Calculations on the (11-20) rhombohedral SrMgPd₂ surface (R-3m, no. 166) (9.0 Å film) with HSE06 yield a vacuum work function of 3.3 eV.
Calculations on the (10-10) rhombohedral SrNiCu₂Ga₄ surface (R-3m, no. 166) (5.9 Å film) with HSE06 yield a vacuum work function of 3.9 eV.
Calculations on the (10-11) trigonal Mg₆PtAg₂ surface (P-3m1, no. 164) (14.7 Å film) with HSE12s yield a vacuum work function of 3.4 eV.
Calculations on the (100) tetragonal TiMoVO₆ surface (P4₂nm, no. 102) (4.7 Å film) with HSE06 (remark: doubtful: this k-mesh is coarse for a metal) yield a vacuum work function of 5.0 eV.
With LDA, we obtain for the (100) tetragonal Sc₂Ti₂Ge₂N surface (I4/mmm, no. 139) (8.0 Å film) a vacuum work function of 3.6 eV.
Calculations on the (110) surface of Pd5Ag4Zn (P4/mmm) (8.0 Å film) with r2SCAN yield a vacuum work function of 4.7 eV.
With r2SCAN+SOC, we obtain for the (010) orthorhombic Ti₂AgAl₃ surface (Cmmm, no. 65) (18.6 Å film) a vacuum work function of 4.2 eV.
Calculations on I replacing S (I_S) (next to 2 Mo and 1 V) in a sheet of MoVS₄ (1 in 24) with HSE06 (remark: doubtful) yield a vacuum work function of 5.7 eV.